{"compound": "ZrWSe4", "space_group": "P2/m", "method": "vdW-DF-cx", "density of states within about 0.2 eV of the Fermi energy [states/eV per atom]": 0.559}
{"compound": "NbW3Mo", "space_group": "Fmm2", "system": "at 8 GPa", "method": "PET-OMat-S (machine-learned potential)", "cell volume per atom [A^3/atom]": 16.0}
{"compound": "Lu4FeCd3", "space_group": "P4/mmm", "method": "HSE", "cell volume per atom [A^3/atom]": 22.9}
{"compound": "Fe7Pt2Pd5", "space_group": "P4/mmm", "method": "AM05", "net magnetization [μB per atom]": 1.64}
{"compound": "AlNbO4 (aluminum orthoniobate)", "space_group": "P2/c", "method": "HSE06+BSE", "binding energy E_b of the lowest-energy direct exciton [eV]": 0.869, "E_opt (first bright exciton) [eV]": 4.074, "n at 589 nm including e–h interaction": 2.240}
{"compound": "ScTlSe2O8", "space_group": "P-3m1", "method": "vdW-DF-cx", "remark": "doubtful", "direction-averaged hole mass m_h (harmonic mean) [m_e]": 2.518}
{"compound": "TaPd2Cu", "space_group": "P4/mmm", "method": "PBEsol+SOC", "density of states within about 0.2 eV of the Fermi energy [states/eV per atom]": 0.587, "Fermi velocity averaged over the Fermi surface [10⁵ m/s]": 4.554}
{"compound": "La4SiGeBr4", "space_group": "P2/m", "system": "[100]–[010] shear strain: +3.6%", "method": "r²SCAN+D3(BJ)", "remark": "doubtful", "m_e* [m_e]": 0.36}
{"compound": "CsCu2P", "space_group": "I41/amd", "system": "under 1 GPa", "method": "GGA-PBEsol", "m_e* [m_e]": 0.39}
{"compound": "LaPtAlO6", "space_group": "P312", "method": "rev-vdW-DF2", "remark": "doubtful: it includes the strain energy of another functional's geometry", "formation energy per atom [eV atom⁻¹]": -2.13}
{"compound": "Ag3CrH6", "space_group": "C2/m", "method": "GGA-PBEsol", "remark": "doubtful", "lowest zone-centre optic mode frequency (negative when imaginary) [cm-1]": -135.1}
{"compound": "Ag4Pt3", "space_group": "Imm2", "method": "GGA-PBEsol", "cell volume per atom [A^3/atom]": 15.8}
{"compound": "V2PdCu", "space_group": "P4/mmm", "system": "[001]–[110] shear strain: +4.5%", "method": "AM05", "calculated bandgap energy [eV]": 0.00}
{"compound": "La2Er2In2O", "space_group": "I4/mmm", "method": "r²SCAN", "cell volume per atom [A^3/atom]": 27.2}
{"compound": "CoB (cobalt monoboride)", "space_group": "Pnma", "system": "[100]–[010] shear strain: +1.5%", "method": "GGA-PBEsol", "energy relative to the unstrained structure [meV atom⁻¹]": 0.942, "shear stress σ_s [GPa]": 2.691}
{"compound": "Cs2O", "system": "sheet", "method": "r²SCAN", "remark": "without LO-TO splitting", "highest optical phonon frequency at Γ [cm-1]": 324}